## rhombohedral Ge₂Te₃ [#166], (112̄0) surface, film thickness 6.1 Å
LDA results
work function φ: 5.07 eV

## Ba2CaFeO6 [Fm-3m], (110) surface, 8.7 Å film
LDA results
work function φ: 5.09 eV

## InZnZr₂, (100)-oriented film, ~11 Å thick ({110} of the parent tetragonal lattice), outermost In replaced by Ga
HSE03 results
work function φ: 3.75 eV

## Ti2TaIr [P4/mmm], (110) surface, 8.7 Å film
LDA results
work function φ: 4.42 eV

## Ti5AlSn2 [I4/mcm], (100) surface, 10.5 Å film
MGGAC results
work function φ: 4.49 eV

## monoclinic NiCo₂TiSi₂ [#11], (010) surface, film thickness 5.4 Å
PBEsol results
work function φ: 4.77 eV

## tetragonal Ga₅FeRu₄ [#123], (110) surface, film thickness 6.3 Å
PBEsol results
work function φ: 4.82 eV

## tetragonal InPd₇ [#139], (100) surface, film thickness 3.9 Å
r²SCAN results
work function φ: 5.00 eV

## MnPtCuAl [F-43m], (110) surface, 6.4 Å film
r²SCAN results
work function φ: 4.62 eV

## Au3Al2 [Pnma], (100) surface, 11.9 Å film
HSE06 results
remark: doubtful
work function φ: 4.38 eV

## NbV6Mo2 [C2/m], (100) surface, 9.1 Å film
PBEsol results
work function φ: 4.08 eV

## tetragonal SnNbY [#129], (100) surface, film thickness 8.3 Å
PBEsol results
work function φ: 3.75 eV

## monoclinic AuMnO₃ [#11], (100) surface, film thickness 8.9 Å
r²SCAN results
remark: not the ground state
work function φ: 6.81 eV

## tetragonal NbZrHf₂N₄ [#119], (100) surface, film thickness 9.0 Å
HSEsol results
remark: doubtful
work function φ: 2.37 eV

## Sc₅SbSe₅, (100)-oriented film, thickness t ≈ 12 Å (ordered-cell indices)
LDA results
work function φ: 4.08 eV

## hexagonal Zn₂Cu₇ [#189], (101̄0) surface, film thickness 12.0 Å
GAM results
work function φ: 4.46 eV

## tetragonal CuBaGe₃ [#107], (100) surface, film thickness 6.8 Å
HSE06 results
work function φ: 3.70 eV

## monoclinic NiPd₃Se₈ [#12], two-dimensional (2D) nanosheet, 2 layers thick
PBEsol results
work function φ: 5.03 eV

## monoclinic AlAg₂Te₃ [#9], (010) surface, film thickness 6.6 Å
r2SCAN+SOC results
work function φ: 5.64 eV

## hexagonal Zn₆Mg₆Ca [#191], (101̄1) surface, film thickness 4.2 Å
optB88-vdW results
work function φ: 3.01 eV

## AgBaSb, (100)-oriented film, approximately 7 Å thick, indexed in the ordered unit cell, with Au on the outermost Ag sites
PBEsol results
work function φ: 3.29 eV

## 1T-HfTe₂ [#164], two-dimensional (2D) nanosheet, 1 ML
r²SCAN results
work function φ: 4.77 eV

## monoclinic RhCoAs₂ [#11], (010) surface, film thickness 5.3 Å
r2SCAN+rVV10 results
work function φ: 4.99 eV

## cubic Rh₂ZrSc [#225], (110) surface, film thickness 4.6 Å
PBEsol results
remark: doubtful
work function φ: 3.83 eV